Computed values

Calculations on Ag2MgGeS4 (I-4) with AMSET without the carriers' screening of phonons (r2SCAN's bands fitted to HSE06's, with spin-orbit coupling) yield a μ_n at 600 K from AMSET of 67 cm²/(V s), a maximum n-type power factor at 600 K (AMSET) of 4.0 μW/(cm K²), a thermoelectric power from AMSET for 10¹⁹ electrons/cm³ at 600 K of -209 μV K⁻¹, a peak n-type ZT at 600 K with an assumed lattice thermal conductivity of 0.20, an AMSET electron mobility along the second-best axis at 600 K of 65 cm²/(V s) and an intrinsic electron–polar-phonon scattering rate at 600 K of 93.1 per ps.
Calculations on Pb₃CdSe₄ (No. 166) (temperature: 600, bands: hse06, carriers: electrons, doping: 19) with AMSET without the carriers' screening of phonons (r2SCAN's bands fitted to HSE06's, with spin-orbit coupling) yield a μ_n at 600 K from AMSET of 49 cm²/(V s), an AMSET electron mobility along the second-best axis at 600 K of 54 cm²/(V s), a Fröhlich scattering fraction for electrons in the impurity-free crystal at 600 K of 96 %, an intrinsic electron–polar-phonon scattering rate at 600 K of 135.3 per ps, an AMSET-calculated mobility at 600 K for an electron concentration of 10¹⁹ cm⁻³ of 45 cm²/(V s) and an electrical conductivity at an electron concentration of 10¹⁹ cm⁻³ and 600 K (AMSET) of 73 S/cm.
With AMSET without the carriers' screening of phonons (r2SCAN's bands fitted to HSE06's, with spin-orbit coupling), we obtain for Rh₂Sn₃S₃ (No. 148) a μ_n at 600 K from AMSET of 9 cm²/(V s), a maximum n-type power factor at 600 K (AMSET) of 18.7 μW/(cm K²), a thermoelectric power from AMSET for 10¹⁹ electrons/cm³ at 600 K of -528 μV K⁻¹, a peak n-type ZT at 600 K with an assumed lattice thermal conductivity of 0.85, an AMSET electron mobility along the second-best axis at 600 K of 7 cm²/(V s) and an intrinsic electron–polar-phonon scattering rate at 600 K of 97.5 per ps.
Calculations on CaZn2As2 (P-3m1) with AMSET without the carriers' screening of phonons (r2SCAN's bands fitted to HSE06's, with spin-orbit coupling) yield a μ_n at 600 K from AMSET of 85 cm²/(V s), a maximum n-type power factor at 600 K (AMSET) of 33.4 μW/(cm K²), a thermoelectric power from AMSET for 10¹⁹ electrons/cm³ at 600 K of -344 μV K⁻¹, a peak n-type ZT at 600 K with an assumed lattice thermal conductivity of 0.94, an AMSET electron mobility along the second-best axis at 600 K of 122 cm²/(V s) and an intrinsic electron–polar-phonon scattering rate at 600 K of 78.6 per ps.
Calculations on LiCd₂InTe₄ (No. 121) with AMSET without the carriers' screening of phonons (r2SCAN's bands fitted to HSE06's, with spin-orbit coupling) yield a μ_n at 600 K from AMSET of 108 cm²/(V s), a maximum n-type power factor at 600 K (AMSET) of 3.7 μW/(cm K²), a thermoelectric power from AMSET for 10¹⁹ electrons/cm³ at 600 K of -170 μV K⁻¹, a peak n-type ZT at 600 K with an assumed lattice thermal conductivity of 0.19, an AMSET electron mobility along the second-best axis at 600 K of 109 cm²/(V s) and an intrinsic electron–polar-phonon scattering rate at 600 K of 83.4 per ps.
With AMSET without the carriers' screening of phonons (r2SCAN's bands fitted to HSE06's, with spin-orbit coupling), we obtain for monoclinic Cu2SiS3 (Cc) a μ_n at 600 K from AMSET of 82 cm²/(V s), a maximum n-type power factor at 600 K (AMSET) of 5.9 μW/(cm K²), a thermoelectric power from AMSET for 10¹⁹ electrons/cm³ at 600 K of -256 μV K⁻¹, a peak n-type ZT at 600 K with an assumed lattice thermal conductivity of 0.29, an AMSET electron mobility along the second-best axis at 600 K of 67 cm²/(V s) and an intrinsic electron–polar-phonon scattering rate at 600 K of 39.3 per ps.
With AMSET without the carriers' screening of phonons (r2SCAN's bands fitted to HSE06's, with spin-orbit coupling), we obtain for Cd₃Te₂S (No. 156) a μ_n at 600 K from AMSET of 138 cm²/(V s), a maximum n-type power factor at 600 K (AMSET) of 3.6 μW/(cm K²), a thermoelectric power from AMSET for 10¹⁹ electrons/cm³ at 600 K of -150 μV K⁻¹, a peak n-type ZT at 600 K with an assumed lattice thermal conductivity of 0.18, an AMSET electron mobility along the second-best axis at 600 K of 134 cm²/(V s) and an intrinsic electron–polar-phonon scattering rate at 600 K of 81.9 per ps.
With AMSET without the carriers' screening of phonons (r2SCAN's bands fitted to HSE06's, with spin-orbit coupling), we obtain for SrCu2GeS4 (I-42m) a μ_n at 600 K from AMSET of 27 cm²/(V s), a maximum n-type power factor at 600 K (AMSET) of 5.2 μW/(cm K²), a thermoelectric power from AMSET for 10¹⁹ electrons/cm³ at 600 K of -291 μV K⁻¹, a peak n-type ZT at 600 K with an assumed lattice thermal conductivity of 0.24, an AMSET electron mobility along the second-best axis at 600 K of 27 cm²/(V s) and an intrinsic electron–polar-phonon scattering rate at 600 K of 134.9 per ps.
With AMSET without the carriers' screening of phonons (r2SCAN's bands fitted to HSE06's, with spin-orbit coupling), we obtain for MgBeSe₂ (No. 122) a μ_n at 600 K from AMSET of 38 cm²/(V s), a maximum n-type power factor at 600 K (AMSET) of 4.8 μW/(cm K²), a thermoelectric power from AMSET for 10¹⁹ electrons/cm³ at 600 K of -258 μV K⁻¹, a peak n-type ZT at 600 K with an assumed lattice thermal conductivity of 0.21, an AMSET electron mobility along the second-best axis at 600 K of 41 cm²/(V s) and an intrinsic electron–polar-phonon scattering rate at 600 K of 113.7 per ps.
With AMSET without the carriers' screening of phonons (r2SCAN's bands fitted to HSE06's, with spin-orbit coupling), we obtain for ordered Mg₀.₂₅Cd₀.₅Zn₀.₂₅Se (No. 121) (temperature: 600, bands: hse06, carriers: electrons, doping: 19) a μ_n at 600 K from AMSET of 106 cm²/(V s), an AMSET electron mobility along the second-best axis at 600 K of 105 cm²/(V s), a Fröhlich scattering fraction for electrons in the impurity-free crystal at 600 K of 96 %, an intrinsic electron–polar-phonon scattering rate at 600 K of 96.8 per ps, an AMSET-calculated mobility at 600 K for an electron concentration of 10¹⁹ cm⁻³ of 82 cm²/(V s) and an electrical conductivity at an electron concentration of 10¹⁹ cm⁻³ and 600 K (AMSET) of 131 S/cm.
With AMSET without the carriers' screening of phonons (r2SCAN's bands fitted to HSE06's, with spin-orbit coupling), we obtain for SrCu₂GeSe₄ (No. 40) a μ_n at 600 K from AMSET of 18 cm²/(V s), a maximum n-type power factor at 600 K (AMSET) of 9.3 μW/(cm K²), a thermoelectric power from AMSET for 10¹⁹ electrons/cm³ at 600 K of -381 μV K⁻¹, a peak n-type ZT at 600 K with an assumed lattice thermal conductivity of 0.42, an AMSET electron mobility along the second-best axis at 600 K of 22 cm²/(V s) and an intrinsic electron–polar-phonon scattering rate at 600 K of 150.6 per ps.
Calculations on Cd5OS4 (I-4) (temperature: 600, bands: hse06, carriers: electrons, doping: 19) with AMSET without the carriers' screening of phonons (r2SCAN's bands fitted to HSE06's, with spin-orbit coupling) yield a μ_n at 600 K from AMSET of 90 cm²/(V s), an AMSET electron mobility along the second-best axis at 600 K of 90 cm²/(V s), a Fröhlich scattering fraction for electrons in the impurity-free crystal at 600 K of 93 %, an intrinsic electron–polar-phonon scattering rate at 600 K of 98.8 per ps, an AMSET-calculated mobility at 600 K for an electron concentration of 10¹⁹ cm⁻³ of 69 cm²/(V s) and an electrical conductivity at an electron concentration of 10¹⁹ cm⁻³ and 600 K (AMSET) of 110 S/cm.
Calculations on BaSe₂S (No. 4) (temperature: 600, bands: hse06, carriers: electrons, doping: 19) with AMSET without the carriers' screening of phonons (r2SCAN's bands fitted to HSE06's, with spin-orbit coupling) yield a μ_n at 600 K from AMSET of 7 cm²/(V s), an AMSET electron mobility along the second-best axis at 600 K of 9 cm²/(V s), a Fröhlich scattering fraction for electrons in the impurity-free crystal at 600 K of 98 %, an intrinsic electron–polar-phonon scattering rate at 600 K of 287.1 per ps, an AMSET-calculated mobility at 600 K for an electron concentration of 10¹⁹ cm⁻³ of 7 cm²/(V s) and an electrical conductivity at an electron concentration of 10¹⁹ cm⁻³ and 600 K (AMSET) of 11 S/cm.
With AMSET without the carriers' screening of phonons (r2SCAN's bands fitted to HSE06's, with spin-orbit coupling), we obtain for TlLaSe₂ (No. 166) a μ_n at 600 K from AMSET of 3 cm²/(V s), a maximum n-type power factor at 600 K (AMSET) of 9.2 μW/(cm K²), a thermoelectric power from AMSET for 10¹⁹ electrons/cm³ at 600 K of -507 μV K⁻¹, a peak n-type ZT at 600 K with an assumed lattice thermal conductivity of 0.40, an AMSET electron mobility along the second-best axis at 600 K of 4 cm²/(V s) and an intrinsic electron–polar-phonon scattering rate at 600 K of 493.6 per ps.
With AMSET without the carriers' screening of phonons (r2SCAN's bands fitted to HSE06's, with spin-orbit coupling), we obtain for ordered Ge₀.₅Si₀.₅O₂ (No. 82) a μ_n at 600 K from AMSET of 13 cm²/(V s), a maximum n-type power factor at 600 K (AMSET) of 1.6 μW/(cm K²), a thermoelectric power from AMSET for 10¹⁹ electrons/cm³ at 600 K of -276 μV K⁻¹, a peak n-type ZT at 600 K with an assumed lattice thermal conductivity of 0.09, an AMSET electron mobility along the second-best axis at 600 K of 13 cm²/(V s) and an intrinsic electron–polar-phonon scattering rate at 600 K of 225.7 per ps.
With AMSET without the carriers' screening of phonons (r2SCAN's bands fitted to HSE06's, with spin-orbit coupling), we obtain for Y₃Au₃Sb₄ (No. 220) a μ_n at 600 K from AMSET of 151 cm²/(V s), a maximum n-type power factor at 600 K (AMSET) of 65.2 μW/(cm K²), a thermoelectric power from AMSET for 10¹⁹ electrons/cm³ at 600 K of -337 μV K⁻¹, a peak n-type ZT at 600 K with an assumed lattice thermal conductivity of 1.26, an AMSET electron mobility along the second-best axis at 600 K of 151 cm²/(V s) and an intrinsic electron–polar-phonon scattering rate at 600 K of 31.9 per ps.
Calculations on Hf₃Ni₃Sb₄ (No. 220) with AMSET without the carriers' screening of phonons (r2SCAN's bands fitted to HSE06's, with spin-orbit coupling) yield a μ_n at 600 K from AMSET of 121 cm²/(V s), a maximum n-type power factor at 600 K (AMSET) of 31.7 μW/(cm K²), a thermoelectric power from AMSET for 10¹⁹ electrons/cm³ at 600 K of -319 μV K⁻¹, a peak n-type ZT at 600 K with an assumed lattice thermal conductivity of 1.06, an AMSET electron mobility along the second-best axis at 600 K of 121 cm²/(V s) and an intrinsic electron–polar-phonon scattering rate at 600 K of 34.4 per ps.
Calculations on Cd₂ZnTe₃ (No. 9) with AMSET without the carriers' screening of phonons (r2SCAN's bands fitted to HSE06's, with spin-orbit coupling) yield a μ_n at 600 K from AMSET of 240 cm²/(V s), a maximum n-type power factor at 600 K (AMSET) of 4.8 μW/(cm K²), a thermoelectric power from AMSET for 10¹⁹ electrons/cm³ at 600 K of -133 μV K⁻¹, a peak n-type ZT at 600 K with an assumed lattice thermal conductivity of 0.24, an AMSET electron mobility along the second-best axis at 600 K of 237 cm²/(V s) and an intrinsic electron–polar-phonon scattering rate at 600 K of 57.6 per ps.
Calculations on Ba₄In₆O₁₃ (No. 45) with AMSET without the carriers' screening of phonons (r2SCAN's bands fitted to HSE06's, with spin-orbit coupling) yield a μ_n at 600 K from AMSET of 19 cm²/(V s), a maximum n-type power factor at 600 K (AMSET) of 1.6 μW/(cm K²), a thermoelectric power from AMSET for 10¹⁹ electrons/cm³ at 600 K of -217 μV K⁻¹, a peak n-type ZT at 600 K with an assumed lattice thermal conductivity of 0.08, an AMSET electron mobility along the second-best axis at 600 K of 19 cm²/(V s) and an intrinsic electron–polar-phonon scattering rate at 600 K of 287.6 per ps.
Calculations on Bi₂MgTe₄ (No. 166) with AMSET without the carriers' screening of phonons (r2SCAN's bands fitted to HSE06's, with spin-orbit coupling) yield a μ_n at 600 K from AMSET of 80 cm²/(V s), a maximum n-type power factor at 600 K (AMSET) of 6.6 μW/(cm K²), a thermoelectric power from AMSET for 10¹⁹ electrons/cm³ at 600 K of -187 μV K⁻¹, a peak n-type ZT at 600 K with an assumed lattice thermal conductivity of 0.22, an AMSET electron mobility along the second-best axis at 600 K of 116 cm²/(V s) and an intrinsic electron–polar-phonon scattering rate at 600 K of 98.0 per ps.
With AMSET without the carriers' screening of phonons (r2SCAN's bands fitted to HSE06's, with spin-orbit coupling), we obtain for Tl₂HfTe₃ (No. 11) a μ_n at 600 K from AMSET of 11 cm²/(V s), a maximum n-type power factor at 600 K (AMSET) of 7.1 μW/(cm K²), a thermoelectric power from AMSET for 10¹⁹ electrons/cm³ at 600 K of -201 μV K⁻¹, a peak n-type ZT at 600 K with an assumed lattice thermal conductivity of 0.35, an AMSET electron mobility along the second-best axis at 600 K of 3 cm²/(V s) and an intrinsic electron–polar-phonon scattering rate at 600 K of 230.2 per ps.
With AMSET without the carriers' screening of phonons (r2SCAN's bands fitted to HSE06's, with spin-orbit coupling), we obtain for BeZnSi₂P₄ (No. 82) a μ_n at 600 K from AMSET of 194 cm²/(V s), a maximum n-type power factor at 600 K (AMSET) of 55.5 μW/(cm K²), a thermoelectric power from AMSET for 10¹⁹ electrons/cm³ at 600 K of -392 μV K⁻¹, a peak n-type ZT at 600 K with an assumed lattice thermal conductivity of 1.61, an AMSET electron mobility along the second-best axis at 600 K of 182 cm²/(V s) and an intrinsic electron–polar-phonon scattering rate at 600 K of 20.1 per ps.
Calculations on MgCd₂Se₃ (No. 36) (temperature: 600, bands: hse06, carriers: electrons, doping: 19) with AMSET without the carriers' screening of phonons (r2SCAN's bands fitted to HSE06's, with spin-orbit coupling) yield a μ_n at 600 K from AMSET of 89 cm²/(V s), an AMSET electron mobility along the second-best axis at 600 K of 92 cm²/(V s), a Fröhlich scattering fraction for electrons in the impurity-free crystal at 600 K of 96 %, an intrinsic electron–polar-phonon scattering rate at 600 K of 107.9 per ps, an AMSET-calculated mobility at 600 K for an electron concentration of 10¹⁹ cm⁻³ of 71 cm²/(V s) and an electrical conductivity at an electron concentration of 10¹⁹ cm⁻³ and 600 K (AMSET) of 113 S/cm.
Calculations on CuZn₃InS₅ (No. 1) with AMSET without the carriers' screening of phonons (r2SCAN's bands fitted to HSE06's, with spin-orbit coupling) yield a μ_n at 600 K from AMSET of 88 cm²/(V s), a maximum n-type power factor at 600 K (AMSET) of 4.2 μW/(cm K²), a thermoelectric power from AMSET for 10¹⁹ electrons/cm³ at 600 K of -194 μV K⁻¹, a peak n-type ZT at 600 K with an assumed lattice thermal conductivity of 0.21, an AMSET electron mobility along the second-best axis at 600 K of 84 cm²/(V s) and an intrinsic electron–polar-phonon scattering rate at 600 K of 83.0 per ps.
Calculations on BaSr₂AlO₄F (No. 140) (temperature: 600, carriers: electrons, doping: 19) with AMSET, without screening, in r2SCAN with spin-orbit coupling yield a μ_n at 600 K from AMSET of 3 cm²/(V s), a thermoelectric power from AMSET for 10¹⁹ electrons/cm³ at 600 K of -436 μV K⁻¹ and a maximum n-type power factor at 600 K (AMSET) of 3.2 μW/(cm K²).
With AMSET without the carriers' screening of phonons (r2SCAN's bands fitted to HSE06's, with spin-orbit coupling), we obtain for MgBeTe₂ (No. 122) a μ_n at 600 K from AMSET of 48 cm²/(V s), a maximum n-type power factor at 600 K (AMSET) of 7.7 μW/(cm K²), a thermoelectric power from AMSET for 10¹⁹ electrons/cm³ at 600 K of -268 μV K⁻¹, a peak n-type ZT at 600 K with an assumed lattice thermal conductivity of 0.27, an AMSET electron mobility along the second-best axis at 600 K of 54 cm²/(V s) and an intrinsic electron–polar-phonon scattering rate at 600 K of 86.5 per ps.
With AMSET without the carriers' screening of phonons (r2SCAN's bands fitted to HSE06's, with spin-orbit coupling), we obtain for Ba₂ZnAs₂ (No. 72) a μ_n at 600 K from AMSET of 11 cm²/(V s), a maximum n-type power factor at 600 K (AMSET) of 11.8 μW/(cm K²), a thermoelectric power from AMSET for 10¹⁹ electrons/cm³ at 600 K of -357 μV K⁻¹, a peak n-type ZT at 600 K with an assumed lattice thermal conductivity of 0.30, an AMSET electron mobility along the second-best axis at 600 K of 13 cm²/(V s) and an intrinsic electron–polar-phonon scattering rate at 600 K of 240.6 per ps.
Calculations on AgAlSeS (Cc) with AMSET without the carriers' screening of phonons (r2SCAN's bands fitted to HSE06's, with spin-orbit coupling) yield a μ_n at 600 K from AMSET of 85 cm²/(V s), a maximum n-type power factor at 600 K (AMSET) of 4.4 μW/(cm K²), a thermoelectric power from AMSET for 10¹⁹ electrons/cm³ at 600 K of -197 μV K⁻¹, a peak n-type ZT at 600 K with an assumed lattice thermal conductivity of 0.22, an AMSET electron mobility along the second-best axis at 600 K of 84 cm²/(V s) and an intrinsic electron–polar-phonon scattering rate at 600 K of 85.4 per ps.
With AMSET without the carriers' screening of phonons (r2SCAN's bands fitted to HSE06's, with spin-orbit coupling), we obtain for B1 CdS a μ_n at 600 K from AMSET of 45 cm²/(V s), a maximum n-type power factor at 600 K (AMSET) of 10.6 μW/(cm K²), a thermoelectric power from AMSET for 10¹⁹ electrons/cm³ at 600 K of -293 μV K⁻¹, a peak n-type ZT at 600 K with an assumed lattice thermal conductivity of 0.42, an AMSET electron mobility along the second-best axis at 600 K of 45 cm²/(V s) and an intrinsic electron–polar-phonon scattering rate at 600 K of 162.1 per ps.
With AMSET without the carriers' screening of phonons (r2SCAN's bands fitted to HSE06's, with spin-orbit coupling), we obtain for CsInI₂ (No. 166) (temperature: 600, bands: hse06, carriers: electrons, doping: 19) a μ_n at 600 K from AMSET of 4 cm²/(V s), an AMSET electron mobility along the second-best axis at 600 K of 6 cm²/(V s), a Fröhlich scattering fraction for electrons in the impurity-free crystal at 600 K of 98 %, an intrinsic electron–polar-phonon scattering rate at 600 K of 757.5 per ps, an AMSET-calculated mobility at 600 K for an electron concentration of 10¹⁹ cm⁻³ of 4 cm²/(V s) and an electrical conductivity at an electron concentration of 10¹⁹ cm⁻³ and 600 K (AMSET) of 7 S/cm.
Calculations on BiIn₃S₆ (No. 11) with AMSET without the carriers' screening of phonons (r2SCAN's bands fitted to HSE06's, with spin-orbit coupling) yield a μ_n at 600 K from AMSET of 3 cm²/(V s), a maximum n-type power factor at 600 K (AMSET) of 2.5 μW/(cm K²), a thermoelectric power from AMSET for 10¹⁹ electrons/cm³ at 600 K of -419 μV K⁻¹, a peak n-type ZT at 600 K with an assumed lattice thermal conductivity of 0.14, an AMSET electron mobility along the second-best axis at 600 K of 1 cm²/(V s) and an intrinsic electron–polar-phonon scattering rate at 600 K of 416.9 per ps.
Calculations on Cs2NaBiCl6 (Fm-3m) with AMSET without the carriers' screening of phonons (r2SCAN's bands fitted to HSE06's, with spin-orbit coupling) yield a μ_n at 600 K from AMSET of 0.0 cm²/(V s), a maximum n-type power factor at 600 K (AMSET) of 0.6 μW/(cm K²), a thermoelectric power from AMSET for 10¹⁹ electrons/cm³ at 600 K of -463 μV K⁻¹, a peak n-type ZT at 600 K with an assumed lattice thermal conductivity of 0.03, an AMSET electron mobility along the second-best axis at 600 K of 0.0 cm²/(V s) and an intrinsic electron–polar-phonon scattering rate at 600 K of 1416.5 per ps.